Relaxed structures from a DFT study of these cases:
- bis(acetylacetonato)dioxomolybdenum adsorbed on a full inhibitor layer of butanethiol (bound by BuSH → C4H9S* + ½ H2; 6.1 per nm²) on bare W(110)
- the reaction MoO2(acac)2 → MoO(acac)2* + O* (MoO2(acac)2 = bis(acetylacetonato)dioxomolybdenum) at a full inhibitor layer of butanethiol (bound by BuSH → C4H9S* + ½ H2; 6.1 per nm²) on bare W(110)
- the reaction MoO2(acac)2 → C10H13MoO6* + H* (by C-H scission; MoO2(acac)2 = bis(acetylacetonato)dioxomolybdenum) at a full inhibitor layer of butanethiol (bound by BuSH → C4H9S* + ½ H2; 6.1 per nm²) on bare W(110)
- the reaction [C4H9S]* + MoO2(acac)2 → acac* + [C4H9S]MoO2(acac) (MoO2(acac)2 = bis(acetylacetonato)dioxomolybdenum) at a full inhibitor layer of butanethiol (bound by BuSH → C4H9S* + ½ H2; 6.1 per nm²) on bare W(110)
- bis(acetylacetonato)dioxomolybdenum adsorbed on a full inhibitor layer of butanethiol (bound by BuSH → C4H9S* + ½ H2; 6.1 per nm²), less one molecule per cell, on bare W(110)
- the reaction MoO2(acac)2 → C10H13MoO6* + H* (by C-H scission; MoO2(acac)2 = bis(acetylacetonato)dioxomolybdenum) at a full inhibitor layer of butanethiol (bound by BuSH → C4H9S* + ½ H2; 6.1 per nm²), less one molecule per cell, on bare W(110)
- the reaction MoO2(acac)2 → MoO(acac)2* + O* (MoO2(acac)2 = bis(acetylacetonato)dioxomolybdenum) at a full inhibitor layer of butanethiol (bound by BuSH → C4H9S* + ½ H2; 6.1 per nm²), less one molecule per cell, on bare W(110)
- the reaction [C4H9S]* + MoO2(acac)2 → acac* + [C4H9S]MoO2(acac) (MoO2(acac)2 = bis(acetylacetonato)dioxomolybdenum) at a full inhibitor layer of butanethiol (bound by BuSH → C4H9S* + ½ H2; 6.1 per nm²), less one molecule per cell, on bare W(110)

They can include metastable forms and reference structures, such as a clean host or a free molecule. Learned potentials proposed many of the starting structures, and made any amorphous part.

A slab (C32H72S8W84), relaxed in r2SCAN+rVV10 with the first 42 atoms held:
196
Lattice="12.9382 0 0 -5.9863 11.47 0 0 0 27.5" pbc="T T F"
W 3.862 0.273 6
W 11.586 0.819 6
W 6.373 1.365 6
W 1.159 1.912 6
W 8.883 2.458 6
W 3.669 3.004 6
W -1.545 3.55 6
W 6.179 4.096 6
W 0.965 4.643 6
W 8.69 5.189 6
W 3.476 5.735 6
W -1.738 6.281 6
W 5.986 6.827 6
W 0.772 7.374 6
W 8.497 7.92 6
W 3.283 8.466 6
W -1.931 9.012 6
W 5.793 9.558 6
W 0.579 10.104 6
W -4.635 10.651 6
W 3.09 11.197 6
W 0 0 8.235
W 7.724 0.546 8.235
W 2.51 1.092 8.235
W 10.235 1.639 8.235
W 5.021 2.185 8.235
W -0.193 2.731 8.235
W 7.531 3.277 8.235
W 2.317 3.823 8.235
W 10.042 4.37 8.235
W 4.828 4.916 8.235
W -0.386 5.462 8.235
W 7.338 6.008 8.235
W 2.124 6.554 8.235
W -3.09 7.101 8.235
W 4.635 7.647 8.235
W -0.579 8.193 8.235
W 7.145 8.739 8.235
W 1.931 9.285 8.235
W -3.283 9.832 8.235
W 4.441 10.378 8.235
W -0.772 10.924 8.235
W 3.86 0.274 10.455
W 11.581 0.826 10.475
W 6.375 1.357 10.459
W 1.156 1.896 10.485
W 8.877 2.472 10.451
W 3.667 3.003 10.472
W -1.53 3.564 10.495
W 6.167 4.096 10.461
W 0.948 4.627 10.47
W 8.698 5.181 10.461
W 3.466 5.739 10.481
W -1.742 6.286 10.484
W 5.983 6.827 10.466
W 0.769 7.361 10.493
W 8.486 7.917 10.458
W 3.278 8.466 10.455
W -1.924 9.002 10.461
W 5.798 9.571 10.493
W 0.584 10.097 10.471
W -4.622 10.646 10.456
W 3.091 11.195 10.474
W 7.732 0.559 12.614
W 2.521 1.089 12.628
W 10.234 1.637 12.624
W 4.833 4.913 12.639
W 7.323 6 12.638
W 2.143 6.581 12.607
W -0.563 8.181 12.644
W 7.142 8.718 12.63
W -3.278 9.812 12.621
W 4.42 10.312 12.649
W 5.033 2.171 12.652
W -0.178 2.741 12.694
W 7.536 3.258 12.665
W 2.335 3.802 12.652
W 10.016 4.371 12.679
W -3.103 7.094 12.658
W 4.619 7.626 12.686
W 1.924 9.273 12.694
W -0.774 10.914 12.656
W -0.378 5.432 12.803
W -5.968 11.453 12.754
S 11.189 0.298 14.406
S 3.97 3.483 14.47
S -1.541 6.943 14.539
S 6.314 7.239 14.479
S 0.8 10.693 14.491
S -4.202 11.086 14.499
S 8.884 3.451 14.694
S 0.254 3.998 14.756
H 6.427 1.268 15.666
H 7.608 5.254 15.71
H 7.317 9.095 15.733
H 3.494 0.724 15.776
H -1.475 9.032 15.752
C 7.027 0.394 15.938
H 8.078 0.688 15.947
H 1.929 1.551 15.946
H 11.34 2.891 15.917
H 4.039 5.453 15.854
C 2.427 0.577 15.973
C 4.461 4.454 15.993
H 5.552 4.518 15.97
C 8.496 4.701 16.017
C -1.079 8.041 15.993
C 7.118 8.049 15.974
H 0.013 8.086 15.997
C -0.987 3.769 16.129
H -1.637 4.646 16.1
H 9.335 5.401 16.065
H 8.08 7.534 16.052
C 11.662 0.144 16.187
H 6.189 10.653 16.234
H 12.394 0.939 16.347
H 3.8 10.907 16.962
H 10.016 1.179 17.106
H 5.342 8.459 17.116
H -0.438 10.87 17.13
C 10.528 0.213 17.185
H 2.857 3.682 17.185
C 3.948 3.769 17.242
H -2.739 7.44 17.213
C 6.265 7.873 17.213
H -3.343 10.296 17.198
C 0.594 11.227 17.237
H 4.34 2.746 17.278
H 7.394 3.348 17.266
C 8.3 3.962 17.328
H 5.947 6.826 17.288
C -1.644 7.476 17.28
C -3.819 11.283 17.255
H 0.406 2.789 17.449
H -1.307 6.44 17.404
H 1.205 10.34 17.447
H -4.893 11.098 17.359
H 9.128 3.259 17.473
C -0.247 3.673 17.451
H 0.424 4.537 17.555
H 6.012 1.585 18.219
H 3.742 0.705 18.418
C 6.669 0.728 18.412
H 7.373 5.57 18.408
H -1.581 9.314 18.398
H 7.288 9.325 18.436
C 2.659 0.56 18.489
H 7.682 1.138 18.461
H 2.223 1.565 18.497
H 11.07 2.767 18.539
C 4.345 4.511 18.514
H 5.434 4.633 18.529
C 8.217 4.887 18.535
H 3.925 5.523 18.488
H 7.959 7.72 18.524
C -1.238 8.281 18.511
C 7.012 8.268 18.485
C 11.086 0.013 18.594
H 9.113 5.518 18.566
H -0.145 8.332 18.566
H 5.573 10.5 18.642
C -1.18 3.611 18.656
H -1.809 4.507 18.67
H 11.888 0.741 18.77
H 3.249 10.871 19.536
C 6.304 0.091 19.746
C 10.04 0.124 19.692
H 9.588 1.119 19.714
C 6.208 7.993 19.748
H 5.247 8.515 19.728
H -0.716 11.206 19.75
H 4.344 2.797 19.844
H 7.183 3.497 19.842
H 2.811 3.668 19.799
C 3.897 3.793 19.781
C 8.074 4.13 19.849
H 5.994 6.925 19.849
H -2.89 7.666 19.778
C -1.797 7.691 19.8
H -3.26 10.302 19.804
C -3.676 11.313 19.786
H -1.448 6.665 19.946
H -4.76 11.222 19.902
H 0.191 2.583 19.988
C -0.43 3.484 19.974
H 8.937 3.481 20.019
H 0.956 10.699 19.956
H 0.233 4.34 20.13
H 6.418 0.798 20.57
H 6.744 8.314 20.644
H 2.695 0.379 20.656
H 4.185 4.346 20.678
H 7.995 4.811 20.7
H -1.495 8.274 20.673
H 4.49 11.403 20.675
H -1.113 3.432 20.825

A slab (C42H86MoO6S8W84), relaxed in r2SCAN+rVV10 with the first 42 atoms held:
227
Lattice="12.9382 0 0 -5.9863 11.47 0 0 0 32.5" pbc="T T F"
W 3.862 0.273 6
W 11.586 0.819 6
W 6.373 1.365 6
W 1.159 1.912 6
W 8.883 2.458 6
W 3.669 3.004 6
W -1.545 3.55 6
W 6.179 4.096 6
W 0.965 4.643 6
W 8.69 5.189 6
W 3.476 5.735 6
W -1.738 6.281 6
W 5.986 6.827 6
W 0.772 7.374 6
W 8.497 7.92 6
W 3.283 8.466 6
W -1.931 9.012 6
W 5.793 9.558 6
W 0.579 10.104 6
W -4.635 10.651 6
W 3.09 11.197 6
W 0 0 8.235
W 7.724 0.546 8.235
W 2.51 1.092 8.235
W 10.235 1.639 8.235
W 5.021 2.185 8.235
W -0.193 2.731 8.235
W 7.531 3.277 8.235
W 2.317 3.823 8.235
W 10.042 4.37 8.235
W 4.828 4.916 8.235
W -0.386 5.462 8.235
W 7.338 6.008 8.235
W 2.124 6.554 8.235
W -3.09 7.101 8.235
W 4.635 7.647 8.235
W -0.579 8.193 8.235
W 7.145 8.739 8.235
W 1.931 9.285 8.235
W -3.283 9.832 8.235
W 4.441 10.378 8.235
W -0.772 10.924 8.235
W 8.879 2.464 10.436
W 6.155 4.094 10.428
W 5.995 6.843 10.437
W 8.487 7.916 10.432
W -1.928 9.016 10.382
W -4.626 10.657 10.43
W 3.875 0.3 10.501
W 11.594 0.833 10.479
W 6.372 1.341 10.502
W 1.167 1.931 10.51
W 3.664 3.005 10.472
W -1.556 3.559 10.502
W 0.946 4.626 10.506
W 8.688 5.186 10.476
W 3.467 5.738 10.479
W -1.727 6.256 10.476
W 0.786 7.362 10.472
W 3.279 8.468 10.485
W 5.8 9.557 10.486
W 0.589 10.11 10.516
W 3.086 11.194 10.492
W -3.342 9.8 12.539
W 7.55 3.294 12.561
W 4.896 4.937 12.551
W 7.337 5.963 12.632
W -3.123 7.143 12.557
W -0.687 8.195 12.562
W 4.432 10.392 12.613
W 0.033 0.009 12.695
W 7.719 0.545 12.705
W 2.534 1.075 12.671
W 10.257 1.659 12.675
W -0.15 2.749 12.701
W 10.011 4.347 12.745
W 2.064 6.527 12.656
W 4.685 7.608 12.739
W 7.114 8.76 12.65
W -0.796 10.816 12.745
W 5.048 2.17 12.78
W 2.316 3.835 12.811
W -0.421 5.544 12.78
W 1.98 9.278 12.802
O 3.093 7.681 13.904
O -0.886 9.19 14.304
S 11.329 0.368 14.415
S 5.986 0.744 14.499
S 4.192 3.779 14.539
S 8.986 6.058 14.509
S -4.143 10.926 14.471
S 8.711 2.755 14.553
S 6.128 7.829 14.7
S 0.946 3.499 14.779
Mo 0.274 7.687 14.857
O 1.572 9.303 14.997
O -0.812 5.977 15.124
H -1.584 3.616 15.269
H 3.562 11.108 15.525
H 5.813 5.203 15.67
H 8.509 8.077 15.717
H 7.951 0.199 15.855
H 6.836 3.285 15.883
C 4.811 4.87 15.943
H 4.145 5.735 15.903
H -2.725 7.616 15.905
H 4.769 9.452 15.873
H -2.563 9.877 15.91
H -0.759 1.875 15.999
H 2.691 2.301 15.958
C -3.753 7.253 15.95
H 3.375 0.165 16.121
C 11.383 1.152 16.129
H 1.147 1.45 16.1
H 10.433 1.686 16.131
C 1.622 2.426 16.142
O 1.639 6.698 16.066
C 5.719 8.977 16.095
C 2.246 9.581 16.079
H 6.502 9.733 16.106
C -3.211 10.734 16.093
C 7.872 3.415 16.184
C -1.791 4.129 16.203
H 10.075 4.309 16.226
H 8.08 4.48 16.152
C 2.716 10.967 16.2
C -1.087 5.415 16.26
C 5.627 0.863 16.356
H 4.653 1.348 16.404
H 6.368 1.593 16.644
H 0.28 10.314 16.606
O -0.445 8.195 16.843
H -1.545 3.518 17.065
C 2.19 7.298 17.052
C 2.481 8.665 17.084
H 5.227 3.156 17.18
H 7.857 6.172 17.236
C -0.225 11.072 17.184
H 3.007 11.184 17.221
C 4.759 4.136 17.27
H 1.742 4.19 17.33
C 8.876 6.566 17.265
H 4.793 7.496 17.291
H -4.662 9.703 17.295
C -4.066 10.615 17.331
H -4.762 11.451 17.345
C 11.545 0.349 17.396
H 8.767 1.849 17.394
C 1.349 3.177 17.435
H 9.537 5.713 17.374
H 6.53 7.475 17.374
C 5.668 8.143 17.366
H -1.198 10.634 17.358
H 4.81 11.04 17.45
H 6.512 11.307 17.417
C 8.172 2.758 17.533
H 0.273 3.318 17.544
H 3.719 3.933 17.525
C -0.882 5.991 17.518
C -0.607 7.331 17.765
H 7.222 2.405 17.946
H 3.131 5.654 18.048
H 2.96 9.045 17.975
H 6.52 4.884 18.217
C 2.469 6.483 18.275
H -2.975 8.053 18.325
H 7.417 0.328 18.358
C 5.445 4.893 18.402
H -1.086 5.35 18.368
H 5.156 5.938 18.374
H 10.577 1.926 18.483
H 9.846 3.797 18.466
C -3.874 7.459 18.483
H 8.239 8.169 18.542
C 0.505 11.247 18.521
H 3.284 0.162 18.609
C 11.42 1.252 18.627
H 1.533 6.047 18.629
H -2.495 9.906 18.622
C -3.253 10.69 18.619
H -0.635 1.889 18.699
H 2.959 2.415 18.667
C 1.869 2.515 18.704
C 8.79 3.594 18.652
H 8.307 4.564 18.685
C 5.636 8.909 18.683
H 4.746 9.536 18.733
H 6.48 9.602 18.709
H 1.479 1.499 18.755
H 0.807 10.256 18.869
H 2.912 7.084 19.068
H 5.203 1.373 19.237
C -0.481 7.814 19.183
H 0.555 8.118 19.356
H -1.095 8.7 19.35
C 5.696 0.475 19.618
C 5.143 4.341 19.787
H -2.929 6.007 19.792
C 9.185 6.724 19.812
C 11.225 0.509 19.945
H 5.385 3.281 19.865
H -0.749 7.047 19.907
H 6.545 7.369 19.921
C 5.682 8.037 19.931
C -4.062 10.605 19.906
H 4.301 11.416 19.946
H 8.961 1.89 20
C 8.617 2.926 20.01
H 0.37 3.331 20.046
C 1.46 3.262 19.968
H 1.848 4.282 19.974
H 4.083 4.451 20.028
H 4.793 7.411 20.028
H -4.585 9.652 20.002
H -1.067 11.3 20.03
H -4.809 11.398 19.964
H 8.279 6.166 20.06
H 6.042 11.27 20.142
H 7.565 2.915 20.299
H 6.344 0.778 20.443
H 5.714 4.869 20.555
H -3.568 7.427 20.628
H 11.187 1.213 20.779
H 9.172 3.455 20.788
H 5.748 8.654 20.831
H -3.41 10.711 20.778
H 1.828 2.76 20.866

A slab (C42H86MoO6S8W84), relaxed in r2SCAN+rVV10 with the first 42 atoms held:
227
Lattice="12.9382 0 0 -5.9863 11.47 0 0 0 32.5" pbc="T T F"
W 3.862 0.273 6
W 11.586 0.819 6
W 6.373 1.365 6
W 1.159 1.912 6
W 8.883 2.458 6
W 3.669 3.004 6
W -1.545 3.55 6
W 6.179 4.096 6
W 0.965 4.643 6
W 8.69 5.189 6
W 3.476 5.735 6
W -1.738 6.281 6
W 5.986 6.827 6
W 0.772 7.374 6
W 8.497 7.92 6
W 3.283 8.466 6
W -1.931 9.012 6
W 5.793 9.558 6
W 0.579 10.104 6
W -4.635 10.651 6
W 3.09 11.197 6
W 0 0 8.235
W 7.724 0.546 8.235
W 2.51 1.092 8.235
W 10.235 1.639 8.235
W 5.021 2.185 8.235
W -0.193 2.731 8.235
W 7.531 3.277 8.235
W 2.317 3.823 8.235
W 10.042 4.37 8.235
W 4.828 4.916 8.235
W -0.386 5.462 8.235
W 7.338 6.008 8.235
W 2.124 6.554 8.235
W -3.09 7.101 8.235
W 4.635 7.647 8.235
W -0.579 8.193 8.235
W 7.145 8.739 8.235
W 1.931 9.285 8.235
W -3.283 9.832 8.235
W 4.441 10.378 8.235
W -0.772 10.924 8.235
W 8.876 2.465 10.434
W 6.156 4.094 10.434
W 5.993 6.843 10.441
W 8.486 7.916 10.43
W -1.927 9.016 10.383
W -4.628 10.658 10.431
W 3.875 0.3 10.497
W 11.592 0.835 10.477
W 6.371 1.343 10.499
W 1.165 1.93 10.512
W 3.663 3.007 10.47
W -1.556 3.558 10.499
W 0.942 4.623 10.506
W 8.686 5.186 10.477
W 3.465 5.737 10.484
W -1.726 6.257 10.474
W 0.787 7.363 10.473
W 3.28 8.468 10.489
W 5.8 9.558 10.487
W 0.588 10.109 10.514
W 3.088 11.189 10.486
W -3.339 9.796 12.533
W 7.562 3.293 12.578
W 4.896 4.934 12.557
W 7.335 5.965 12.636
W -3.121 7.146 12.558
W -0.684 8.193 12.565
W 4.445 10.399 12.617
W 0.037 0.009 12.706
W 7.733 0.535 12.686
W 2.544 1.081 12.666
W 10.253 1.656 12.65
W -0.155 2.747 12.708
W 10.008 4.35 12.744
W 2.055 6.52 12.658
W 4.681 7.612 12.747
W 7.113 8.759 12.65
W -0.792 10.821 12.749
W 5.056 2.163 12.778
W 2.306 3.83 12.816
W -0.425 5.54 12.764
W 1.987 9.272 12.801
O 3.082 7.669 13.909
O -0.868 9.239 14.288
S 11.33 0.426 14.416
S -4.129 10.949 14.45
S 6.029 0.748 14.487
S 4.159 3.771 14.532
S 8.977 6.099 14.52
S 8.669 2.825 14.625
S 6.119 7.857 14.708
S 0.91 3.525 14.789
Mo 0.267 7.727 14.869
O 1.594 9.32 15.021
O -0.843 6.037 15.145
H -1.659 3.719 15.279
H 3.429 11.134 15.332
H 5.689 5.273 15.691
H 8.465 8.113 15.712
H -0.926 2.083 15.883
H 6.735 3.39 15.855
C 4.695 4.899 15.939
H 3.993 5.734 15.879
H -2.767 7.677 15.929
H 4.805 9.54 15.858
H -2.493 9.996 15.87
H 2.623 2.35 16.029
C -3.791 7.301 15.965
C 11.336 1.273 16.114
H 1.107 1.435 16.056
H 10.321 1.668 16.124
O 1.592 6.702 16.084
C 5.738 9.035 16.089
C 2.288 9.566 16.101
H 6.545 9.767 16.093
C -3.221 10.782 16.078
H 8.019 0.201 16.191
H 3.276 0.263 16.17
C 1.541 2.427 16.16
C 7.764 3.528 16.178
C -1.866 4.223 16.217
H 10.002 4.409 16.23
H 7.959 4.595 16.155
C 2.825 10.929 16.217
C 5.644 0.895 16.323
H 4.661 1.364 16.344
C -1.145 5.496 16.281
H 6.367 1.641 16.614
H 0.297 10.35 16.59
O -0.453 8.257 16.84
H -1.633 3.604 17.076
C 2.146 7.286 17.079
C 2.485 8.642 17.108
H 3.419 11.036 17.118
H 5.133 3.197 17.187
H 7.804 6.23 17.242
H -4.525 9.531 17.233
C -0.206 11.113 17.164
C 4.643 4.168 17.268
C 8.826 6.614 17.279
H 4.772 7.589 17.297
C -4.081 10.521 17.291
H -1.181 10.683 17.347
H -4.908 11.224 17.296
C 11.705 0.611 17.428
H 8.603 1.947 17.394
H 1.455 4.172 17.383
H 9.475 5.752 17.383
H 6.507 7.541 17.406
C 5.657 8.223 17.37
H 5.59 11.008 17.383
C 8.033 2.869 17.535
C 1.176 3.118 17.465
H 3.603 3.942 17.509
C -0.948 6.075 17.539
H -0.181 0.794 17.629
H 0.089 3.128 17.573
C -0.647 7.411 17.773
H 7.071 2.544 17.944
H 2.978 9.004 17.998
H 2.938 5.568 18.072
H 6.379 4.964 18.223
H 7.445 0.367 18.334
C 2.372 6.462 18.306
C 5.302 4.95 18.4
H -1.176 5.446 18.391
H 4.989 5.989 18.357
H -3.029 8.086 18.375
H 3.178 0.209 18.547
H 10.881 2.261 18.542
H 9.723 3.877 18.466
C 9.014 7.482 18.517
C 0.524 11.299 18.498
H 9.878 0.838 18.553
C 10.917 1.171 18.615
H 8.186 8.184 18.595
H -2.465 9.978 18.597
C -3.284 10.697 18.582
C 1.749 2.512 18.739
H 2.843 2.47 18.694
C 8.666 3.688 18.655
H 8.194 4.663 18.69
H 1.405 6.123 18.682
C 5.624 9.014 18.674
H 4.755 9.68 18.692
H 6.497 9.671 18.713
H 1.418 1.477 18.823
H 0.814 10.311 18.863
H 2.885 7.022 19.086
H 5.229 1.448 19.17
C -0.529 7.91 19.187
H -1.106 8.823 19.33
H 0.516 8.171 19.378
C 5.701 0.547 19.571
C 5 4.406 19.788
H -2.995 5.993 19.804
C 9.136 6.728 19.837
H 5.259 3.351 19.878
H -0.845 7.164 19.915
H 6.441 7.442 19.928
C 5.608 8.147 19.926
C -4.073 10.576 19.88
H -4.945 11.229 19.886
C 11.477 0.804 19.983
H 8.818 1.993 20.022
C 8.486 3.032 20.019
C 1.311 3.279 19.981
H 0.221 3.354 20.027
H 1.704 4.297 19.978
H 3.936 4.499 20.021
H 4.691 7.561 20.006
H -1.083 11.384 19.962
H -0.455 1.203 20.115
H 8.22 6.191 20.094
H -4.43 9.561 20.055
H 5.537 11.195 20.134
H 7.434 3.036 20.309
H 6.329 0.847 20.413
H 5.555 4.951 20.555
H -3.59 7.421 20.655
H -3.449 10.856 20.733
H 10.857 1.224 20.778
H 9.045 3.565 20.792
H 5.687 8.759 20.829
H 1.652 2.792 20.898

A slab (C42H86MoO6S8W84, net moment 0.9 μB), relaxed in r2SCAN+rVV10 with the first 42 atoms held:
227
Lattice="12.9382 0 0 -5.9863 11.47 0 0 0 32.5" pbc="T T F"
W 3.862 0.273 6
W 11.586 0.819 6
W 6.373 1.365 6
W 1.159 1.912 6
W 8.883 2.458 6
W 3.669 3.004 6
W -1.545 3.55 6
W 6.179 4.096 6
W 0.965 4.643 6
W 8.69 5.189 6
W 3.476 5.735 6
W -1.738 6.281 6
W 5.986 6.827 6
W 0.772 7.374 6
W 8.497 7.92 6
W 3.283 8.466 6
W -1.931 9.012 6
W 5.793 9.558 6
W 0.579 10.104 6
W -4.635 10.651 6
W 3.09 11.197 6
W 0 0 8.235
W 7.724 0.546 8.235
W 2.51 1.092 8.235
W 10.235 1.639 8.235
W 5.021 2.185 8.235
W -0.193 2.731 8.235
W 7.531 3.277 8.235
W 2.317 3.823 8.235
W 10.042 4.37 8.235
W 4.828 4.916 8.235
W -0.386 5.462 8.235
W 7.338 6.008 8.235
W 2.124 6.554 8.235
W -3.09 7.101 8.235
W 4.635 7.647 8.235
W -0.579 8.193 8.235
W 7.145 8.739 8.235
W 1.931 9.285 8.235
W -3.283 9.832 8.235
W 4.441 10.378 8.235
W -0.772 10.924 8.235
W 8.878 2.465 10.437
W 6.155 4.094 10.432
W 5.993 6.844 10.439
W 8.487 7.916 10.432
W -1.926 9.018 10.393
W -4.623 10.656 10.437
W 3.876 0.299 10.501
W 11.593 0.834 10.479
W 6.37 1.344 10.496
W 1.167 1.93 10.509
W 3.664 3.005 10.473
W -1.556 3.558 10.5
W 0.945 4.623 10.502
W 8.687 5.187 10.476
W 3.467 5.738 10.478
W -1.727 6.256 10.474
W 0.788 7.361 10.468
W 3.282 8.469 10.484
W 5.799 9.558 10.486
W 0.588 10.107 10.509
W 3.086 11.193 10.49
W -3.344 9.796 12.546
W 7.556 3.294 12.569
W 4.893 4.941 12.553
W 7.333 5.966 12.635
W 2.062 6.524 12.645
W -3.127 7.138 12.556
W -0.681 8.187 12.566
W 4.436 10.397 12.614
W 0.03 0.013 12.691
W 7.714 0.529 12.683
W 2.537 1.076 12.675
W 10.253 1.662 12.674
W -0.15 2.747 12.7
W 10.011 4.352 12.748
W 4.678 7.612 12.744
W 7.114 8.762 12.651
W 5.05 2.164 12.784
W 2.317 3.835 12.808
W -0.423 5.536 12.773
W 1.983 9.28 12.793
W -0.781 10.828 12.751
O 3.068 7.696 13.902
O -0.952 9.247 14.247
S 11.332 0.384 14.415
S 6.01 0.753 14.508
S 4.188 3.778 14.537
S 8.977 6.07 14.517
S -4.134 10.943 14.479
S 8.726 2.797 14.568
S 6.119 7.843 14.701
S 0.948 3.498 14.776
Mo 0.297 7.712 14.852
O 1.546 9.352 15.009
O -0.8 5.982 15.118
H -1.582 3.631 15.279
H 3.574 11.12 15.548
H 5.803 5.216 15.661
H 8.505 8.099 15.713
H 7.967 0.22 15.879
H 6.844 3.313 15.886
C 4.804 4.878 15.938
H 4.132 5.738 15.895
C -3.756 7.276 15.946
H -2.728 7.639 15.893
H 4.775 9.473 15.879
H -2.541 9.895 15.909
H -0.759 1.896 15.996
H 2.691 2.301 15.961
H 3.392 0.183 16.121
C 11.387 1.17 16.13
H 1.144 1.459 16.112
H 10.434 1.699 16.133
C 1.623 2.433 16.144
O 1.633 6.676 16.099
C 5.724 8.994 16.098
C 2.245 9.597 16.081
H 6.511 9.746 16.105
C -3.191 10.751 16.093
C 7.877 3.453 16.192
C -1.788 4.15 16.208
H 10.079 4.335 16.231
H 8.074 4.519 16.166
C 2.726 10.98 16.219
C -1.086 5.439 16.252
C 5.642 0.886 16.364
H 4.668 1.372 16.404
H 6.384 1.617 16.648
H 0.286 10.336 16.629
O -0.435 8.223 16.813
H -1.543 3.545 17.075
C 2.192 7.299 17.06
C 2.491 8.668 17.073
H 5.226 3.17 17.182
H 7.859 6.2 17.242
C -0.212 11.101 17.203
H 3.017 11.185 17.243
H 1.754 4.205 17.321
C 4.758 4.15 17.268
C 8.878 6.594 17.265
H 4.798 7.513 17.293
H -4.643 9.718 17.293
C -4.05 10.632 17.33
H -4.748 11.465 17.339
C 11.557 0.37 17.397
H 8.757 1.877 17.399
C 1.355 3.195 17.432
H 9.539 5.74 17.374
H 6.535 7.492 17.376
C 5.673 8.16 17.368
H -1.187 10.67 17.383
H 6.531 11.341 17.421
C 8.173 2.792 17.54
H 0.279 3.345 17.539
H 3.719 3.95 17.53
C -0.894 6.029 17.509
H 4.831 11.053 17.451
C -0.61 7.367 17.743
H 7.218 2.45 17.951
H 2.978 9.047 17.96
H 3.132 5.671 18.085
H 6.525 4.908 18.2
C 2.476 6.507 18.3
H -2.97 8.084 18.317
H 7.423 0.382 18.374
C 5.451 4.912 18.394
H -1.106 5.398 18.363
H 5.156 5.955 18.369
H 10.564 1.935 18.478
H 9.853 3.822 18.475
C -3.867 7.488 18.481
H 8.245 8.196 18.544
C 0.522 11.283 18.537
H 3.29 0.186 18.614
C 11.418 1.274 18.626
H -2.486 9.931 18.633
C -3.244 10.714 18.623
H -0.648 1.926 18.696
H 2.958 2.423 18.665
C 1.869 2.533 18.702
C 8.797 3.621 18.661
H 8.316 4.592 18.701
H 1.538 6.082 18.66
C 5.642 8.926 18.685
H 4.748 9.55 18.738
H 6.482 9.623 18.709
H 1.471 1.519 18.753
H 0.846 10.296 18.878
H 2.921 7.119 19.083
C -0.482 7.863 19.157
H 5.195 1.38 19.272
H 0.556 8.158 19.329
H -1.087 8.757 19.316
C 5.705 0.487 19.642
C 5.164 4.357 19.781
H -2.914 6.037 19.787
C 9.201 6.755 19.81
C 11.232 0.533 19.945
H 5.412 3.298 19.855
H -0.759 7.105 19.888
H 6.561 7.389 19.917
C 5.696 8.053 19.932
C -4.06 10.63 19.906
H 4.312 11.433 19.949
H 8.969 1.91 20.001
C 8.623 2.945 20.015
C 1.468 3.282 19.967
H 0.379 3.367 20.043
H 1.871 4.296 19.977
H 4.105 4.461 20.03
H 4.809 7.425 20.032
H -4.581 9.676 20.002
H -1.047 11.294 20.048
H -4.809 11.421 19.958
H 8.297 6.198 20.065
H 6.054 11.3 20.141
H 7.571 2.931 20.304
H 6.349 0.792 20.47
H 5.737 4.888 20.545
H -3.546 7.459 20.623
H 11.191 1.237 20.779
H 9.177 3.471 20.797
H 5.764 8.67 20.832
H -3.413 10.74 20.78
H 1.826 2.773 20.864
